Computed values

formula, symmetry, system, theory, remark, result
HgO (mercury oxide), C2/c, "Al at the Hg position (Al_Hg), 1-in-18 replacement", r²SCAN+D3(BJ), -, "lattice parameter a 6.297 Å; b lattice parameter 3.411 Å; unit-cell parameter c 6.610 Å; doped-site bond distance d_avg, averaged over the 2 nearest neighbours 1.837 Å; change in average atomic volume -4.264 %"
In3AlN3P, P3m1, "neutral P vacancy (V_P), 32-site supercell", r2SCAN, -, average outward displacement of the defect's nearest neighbors -0.179 Å; maximum host-atom displacement 0.273 Å
Ni2BrCl3, P1, -, rVV10, doubtful: it relaxed to a cell whose proportions differ from the given one's by over 8%, volume per atom 22 Å3/atom
Y-Sn compound Y5Sn3, I4/mcm, "(101)-oriented surface, thickness t = 13.5 Å", PBEsol, -, work function φ 3.4 eV
CrTi2ZrN4 (chromium titanium zirconium nitride), P4/mmm, "neutral Zr vacancy (V_Zr), relative to the pure elements, supercell of 32 atoms", MACE-MPA-0 (machine-learned potential), -, defect formation energy 3.7 eV
Ca-Mg-In compound Ca8Mg2In, Imm2, -, HSE03, -, calculated band gap 0.0 eV
Y-Hf-Rh compound YHf2Rh3, P4/mmm, -, PET-OMat-S (machine-learned potential), -, bulk modulus B_0 138 GPa
YSc4N5 (yttrium scandium nitride), C2/m, "(100)-oriented surface, thickness t = 9.3 Å", r2SCAN, -, conduction band minimum below the vacuum level 3.0 eV
Pt-In compound Pt3In2, P63/mmc, "Hf at the In position (Hf_In) (site 2 of 3), 1-in-16 replacement", r2SCAN, -, N(E) within ~0.4 eV of E_F 0.233 states/eV per atom
BaCaSi (barium calcium silicide), Pnma, "(010)-oriented surface, thickness t = 12.5 Å", r2SCAN, -, conduction band minimum below the vacuum level 2.4 eV
Sc2SiSe, R-3m, -, MS-B86bl, -, N(E) within ~0.2 eV of E_F 0.204 states/eV per atom; Fermi velocity averaged over the Fermi surface 5.419 10⁵ m/s
In2Ga2Al3N7, R3m, "neutral Al vacancy (site 1 of 3), 42-atom cell, from the pure elements", HSE06, doubtful: it includes the strain energy of another functional's geometry, defect formation energy 9.0 eV
ScGaO3, P63/mmc, "(10-10) surface, 8.6 Å film", r²SCAN+rVV10, doubtful: it includes the strain energy of another functional's geometry, γ_surf 1.1 J/m²
Mg2Si3O8, C2/m, "(110)-oriented surface, thickness t = 14.2 Å", rSCAN, -, VBM depth below vacuum 7.7 eV
Nb-Au compound NbAu2, I4/mmm, "Zr at the Nb position (Zr_Nb), 1-in-9 replacement", HSE06, -, energy of substitution -1.1 eV
LiMgBN2, I-4m2, "neutral Mg vacancy, 45-atom cell, from the pure elements", r²SCAN+rVV10, doubtful: it includes the strain energy of another functional's geometry, defect formation energy 7.1 eV
α-ZrSi, Pnma, "(110)-oriented surface, thickness t = 9.9 Å", PBEsol, -, N(E) within ~0.2 eV of E_F 0.448 states/eV per atom
Y-Al compound Y3Al, Pm-3m, -, r2SCAN, -, formation energy -0.2 eV per atom
GaB4As5, Imm2, "(100) surface, 6.9 Å film", r2SCAN, -, calculated band gap 0.8 eV
Zn6STe5, Pm, "neutral S on the Te site (S_Te) (site 1 of 5), 24-site supercell", mTASK, -, calculated widest gap in the density of states around E_F 2.143 eV; calculated HOMO-LUMO energy gap ΔE_HL 2.143 eV
SrYAgSe3, C2/m, "neutral Se interstitial, 36-atom cell, from the pure elements", WC, doubtful: it includes the strain energy of another functional's geometry, defect formation energy 0.2 eV
MgTi5N6 (magnesium titanium nitride), C2/m, "(010)-oriented surface, thickness t = 13.4 Å", LDA, -, work function φ 3.7 eV
Ga3Al2P5 (gallium aluminum phosphide), Imm2, "(100)-oriented surface, thickness t = 7.7 Å", TPSS, doubtful: it includes the strain energy of another functional's geometry, γ_surf 0.8 J/m²
GdPdSb2 (gadolinium palladium antimonide), P4/nmm, "(101)-oriented surface, thickness t = 8.0 Å", HSE06, -, work function φ 4.5 eV
La-In-Al compound La6In2Al, P-62m, "(10-10)-oriented surface, thickness t = 14.6 Å", PBEsol, -, N(E) within ~0.2 eV of E_F 1.517 states/eV per atom
Ti4WAl2C3, R3m, "neutral Ti vacancy (site 3 of 4), 40-atom cell, from the pure elements", r²SCAN+SOC, doubtful: it includes the strain energy of another functional's geometry, defect formation energy 5.8 eV
Fe2S3N, Pm, -, MACE-MPA-0 (machine-learned potential), -, bulk modulus B_0 165 GPa
Co2RhNiAgAl5, Amm2, -, PBEsol, -, formation energy -0.6 eV per atom
PdNi2P, -, "(010) film, about 8 Å thick (on the ordered crystal's own axes), with Pt for the outermost Pd", PBEsol, -, N(E) within ~0.2 eV of E_F 0.637 states/eV per atom
MgZrIrAl, F-43m, -, HSE06, doubtful: it includes the strain energy of another functional's geometry, formation energy -0.8 eV per atom
La2GaAl2Ge (lanthanum gallium aluminum germanide), P-6m2, "(11-20)-oriented surface, thickness t = 8.6 Å", TM, doubtful: it includes the strain energy of another functional's geometry, γ_surf 1.4 J/m²
Pb7S3Se4, C2/m, -, r2SCAN, -, calculated smallest direct gap 0.667 eV